Calculated properties

Task: estimate the HISS result for H_i near the amorphous SiO₂/amorphous InGaZnO₄ interface, model 2 (site in a-SiO₂ at 0.4 Å from interface no. 2, bound to 1 O in the +1 state and to 1 Zn in the -1 state) (remark: one site in one model; one charge is only metastable; its depth differs with its charge; the same calculation in HSE06 missed its lab check).
Answer: transition level above valence band of amorphous InGaZnO4 (+1/-1) 3.92 eV

Q: What does HISS give for nitrogen substituting for oxygen together with added hydrogen near the amorphous Al₂O₃/amorphous InGaZnO₄ interface (distance from interface 1 into the amorphous InGaZnO₄: 2.5 Å) (remark: one site in one model; a metastable level in HSE06; the passivant doesn't stay bonded at the defect; its depth differs with its charge; the same calculation in HSE06 missed its lab check)?
A: The transition level above valence band of amorphous InGaZnO4 (+3/+2) is 2.12 eV and the transition level above valence band of amorphous InGaZnO4 (+2/+1) is 2.22 eV.